1. CH3NH3AsO2·H2O (space group P2_1, #4), holes in the valence band: HSE06+SOC thermopower at 600 K for a doping level of 1e+18 cm⁻³ 647 uV/K, thermopower at 600 K for a doping level of 1e+19 cm⁻³ 448 uV/K, thermopower at 600 K for a doping level of 1e+20 cm⁻³ 250 uV/K, thermopower at 600 K for a doping level of 1e+21 cm⁻³ 66 uV/K